DFT results

1. IrP3O9 (space group P-1), O vacancy, site 2i at 0.33 0.88 0.07, in the growth that favours it most: r2SCAN with HSE06 band edges (remark: further charges may be stable) E_form at the VBM (q = 0) 1.05 eV, E_form at the VBM (q = -1) 4.16 eV, E_form at the VBM (q = -2) 8.41 eV
2. CuNiS₃Sb (space group P2₁2₁2₁, orthorhombic), V(Ni), growth conditions giving the lowest defect formation energy: r2SCAN with HSE06 band edges E_form at the VBM (q = +2) 1.85 eV, E_form at the VBM (q = -1) 2.42 eV, E_form at the VBM (q = -2) 2.64 eV